At the PET-OMat-S (machine-learned potential) level, Hf2ZrTiO8 in I-42m (remark: doubtful: the cell and its end members may not have kept one structure) shows a mixing energy relative to Hf3ZrO8 and ZrTi3O8 in the I-42m structure of -26.51 meV atom⁻¹.